tetragonal TaV2Fe3 (P4/mmm, #123) by r2SCAN -> volume magnetization μ0M 0.44 T, Fermi-level spin polarization 23 %
monoclinic BiBr2Cl (C2/m, #12) by r2SCAN+rVV10 -> convex hull distance ΔE_hull 13 meV/atom, cohesion energy 2.64 eV atom⁻¹, density 4.92 g/cm3, SOC-corrected formation energy -0.841 eV atom⁻¹